| Crystal | Space group | System | measured | Functional | Remark | Result |
|---|---|---|---|---|---|---|
| ReO3-type aluminium trifluoride | - | - | AlF3 (R-3c): band gap = 11.0 eV (approximate value) | AM05 | - | calculated band gap 7.82 eV |
| orthorhombic RbH2I | Pmmn, orthorhombic | - | - | r²SCAN+D3(BJ) | doubtful | lowest Γ-point phonon frequency excluding acoustic modes (imaginary reported as negative) -200.9 cm^-1 |
| Mo5Ge2Si3 | P4/mmm | - | - | DFT-PBEsol | - | average DOS within approximately ±0.2 eV of the Fermi level 0.978 states/eV per atom |
| tetragonal MgZrZn2 | P4/mmm, tetragonal | - | - | sX-LDA | - | calculated band gap 0.00 eV |
| monoclinic MgZnP | C2/m, monoclinic | - | - | DFT-HSE06 | - | calculated direct gap Eg,dir 1.593 eV |
| tetragonal Cs2GeF2Cl4 | I4/mmm, tetragonal | under biaxial strain of +3% in the (001) plane, other dimensions fixed | - | DFT-PBEsol | - | average high-frequency dielectric constant 2.506; orientationally averaged refractive index in the long-wavelength limit 1.583; optical birefringence (extraordinary minus ordinary) -0.063 |
| tetragonal Zr2Al3 | P4/m, tetragonal | - | - | r²SCAN-L | - | average DOS within approximately ±0.2 eV of the Fermi level 0.504 states/eV per atom |
| trigonal Sn3GeS2Se6 | P3m1, trigonal | (0001) biaxial strain, ε = +0.8% | - | r²SCANh | - | calculated band gap 0.82 eV |